DFT results

DFT (PBEsol) run on Y5C (R-3m), neutral missing Y atom (V_Y) (site 3 of 3), yttrium-rich, 24 atoms/cell finished: ΔEf = 2.05 eV
r2SCAN meta-GGA run on TiSn4S5Se5, neutral antisite S on the Se sublattice (S_Se) (site 5 of 5) in a sheet, 30-atom supercell, referenced to the pure elements finished: ΔEf = -0.20 eV
DFT (PBEsol) run on Ca2Pt3PdSi4 (C222), neutral Pd-on-Pt antisite (4-fold site), 30-atom cell, from the pure elements finished: ΔEf = 0.38 eV
BLYP run on Mg6VFeO8 (P4/mmm), neutral antisite vanadium on the Mg sublattice (site 3 of 3), 32-atom supercell, referenced to the pure elements (remark: doubtful: it includes the strain energy of another functional's geometry) finished: ΔEf = 2.53 eV
DFT (PBEsol) run on shandite-type Pd3Tl2S2, neutral N interstitial (N_i), 28-atom supercell, referenced to the pure elements finished: ΔEf = 2.36 eV
r2SCAN meta-GGA run on GaAl4B3P8 (Cm), neutral missing Al atom (V_Al) (site 3 of 3), 32-atom supercell, referenced to the pure elements (remark: doubtful: the cell, or its vacuum, may be too small for this result) finished: ΔEf = 2.82 eV
r2SCAN+SOC run on WMoS3Se, neutral antisite S on the W sublattice (S_W) in a sheet, 36-atom supercell, referenced to the pure elements (remark: doubtful: it includes the strain energy of another functional's geometry) finished: ΔEf = 6.14 eV
DFT (PBEsol) run on SrPd6Si4 (P-6m2), neutral missing Pd atom (V_Pd) (11-fold site), 33-atom supercell, referenced to the pure elements finished: ΔEf = 2.22 eV
vdW-DF-cx run on Sc3Rh2Al (P4/mmm), neutral missing Rh atom (V_Rh), 24-atom supercell, referenced to the pure elements (remark: doubtful: it includes the strain energy of another functional's geometry) finished: ΔEf = 2.59 eV
HSE06 hybrid DFT run on MgLaSb2 (P4/nmm), neutral missing Sb atom (V_Sb) (4-fold site), 32-atom supercell, referenced to the pure elements (remark: doubtful: it includes the strain energy of another functional's geometry) finished: ΔEf = 2.90 eV
HSE06 hybrid DFT run on Hf2Ti2GeSi7 (C2), neutral missing Si atom (V_Si) (next to 1 Ge, 3 Hf, 4 Si and 2 Ti), 24-atom supercell, referenced to the pure elements (remark: doubtful: it includes the strain energy of another functional's geometry) finished: ΔEf = 2.50 eV
HSE06 hybrid DFT run on YCu3Al2 (Cmmm), neutral missing Cu atom (V_Cu) (8-fold site), 36-atom supercell, referenced to the pure elements (remark: doubtful: it includes the strain energy of another functional's geometry) finished: ΔEf = 1.48 eV
HSE06 hybrid DFT run on Zr2Pt3Si4 (P21/c), neutral missing Si atom (V_Si) (11-fold site), 36-atom supercell, referenced to the pure elements (remark: doubtful: it includes the strain energy of another functional's geometry) finished: ΔEf = 1.44 eV
SevenNet-0 (machine-learned potential) run on Co2Pt (I4/mmm), neutral antisite Pt on the Co sublattice (Pt_Co), platinum-rich, 27 atoms/cell finished: ΔEf = -0.10 eV
PET-OMAD-S (machine-learned potential) run on V5GaB2 (I4/mcm), neutral H interstitial, 32-atom cell, from the pure elements finished: ΔEf = -0.84 eV
DFT (PBEsol) run on Sc3RhZn8 (Cm), neutral missing Sc atom (V_Sc) (next to 1 Rh, 3 Sc and 12 Zn), 36-atom supercell, referenced to the pure elements finished: ΔEf = 2.29 eV